When silver thioarsenate in Pmn21 is calculated with r2SCAN+rVV10, the crystal density is 5.01 g cm⁻³, the energy relative to competing phases is 11 meV per atom and the crystal binding energy relative to isolated atoms is 3.23 eV/atom.

We ran rev-vdW-DF2 on TaAl5 in P6322 and found that its crystal density is 5.40 g cm⁻³, its energy relative to competing phases is 51 meV per atom and its Fermi-level density of states is 0.65 per eV per atom.

When ScInO3 in R-3 is calculated with DFT-r2SCAN, the crystal density is 5.65 g cm⁻³, the energy relative to competing phases is 37 meV per atom and the crystal binding energy relative to isolated atoms is 5.81 eV/atom.

When Ca4MgAl2Si3O14 in P1 is calculated with DFT-r2SCAN, the crystal density is 3.00 g cm⁻³, the energy relative to competing phases is 35 meV per atom and the crystal binding energy relative to isolated atoms is 6.22 eV/atom. Measurements on Ca4MgAl2Si3O14 (melilite, P-421m) find a density of 2.95 g/cm³.

We ran DFT-r2SCAN on Zr6Co23 in Fm-3m and found that its crystal density is 8.35 g cm⁻³, its energy relative to competing phases is -40 meV per atom, its crystal binding energy relative to isolated atoms is 5.12 eV/atom and its Fermi-level density of states is 0.68 per eV per atom.

When Pt7SnGe2 in I4/mmm is calculated with DFT-r2SCAN, the crystal density is 16.46 g cm⁻³, the energy relative to competing phases is 18 meV per atom, the crystal binding energy relative to isolated atoms is 5.48 eV/atom and the Fermi-level density of states is 0.33 per eV per atom.

When Ti2Si in I4/mmm is calculated with DFT-PBEsol, the crystal density is 4.59 g cm⁻³, the energy relative to competing phases is 331 meV per atom and the Fermi-level density of states is 1.02 per eV per atom.

We ran DFT-r2SCAN on Cd3BeSe4 in P-43m and found that its crystal density is 5.40 g cm⁻³, its energy relative to competing phases is 41 meV per atom and its crystal binding energy relative to isolated atoms is 2.91 eV/atom.

We ran DFT-r2SCAN on ferric titanate in C2/c and found that its crystal density is 4.80 g cm⁻³, its energy relative to competing phases is 35 meV per atom and its crystal binding energy relative to isolated atoms is 5.79 eV/atom. In experiments on it, the density is 4.81 g/cm³ (monoclinic, V3O5 type, single crystal, directly measured density, not X-ray).

We ran DFT-r2SCAN on Zr2Ir3Si5 in Ibam and found that its crystal density is 9.52 g cm⁻³, its energy relative to competing phases is 4 meV per atom, its crystal binding energy relative to isolated atoms is 6.51 eV/atom and its Fermi-level density of states is 0.23 per eV per atom.

When TcCoSi4 in I4/mcm is calculated with DFT-r2SCAN, the crystal density is 5.70 g cm⁻³, the energy relative to competing phases is 321 meV per atom, the crystal binding energy relative to isolated atoms is 5.08 eV/atom and the Fermi-level density of states is 0.55 per eV per atom.

When Mg2VO3 in Immm is calculated with r2SCAN+U, the crystal density is 4.27 g cm⁻³ and the energy relative to competing phases is 5 meV per atom.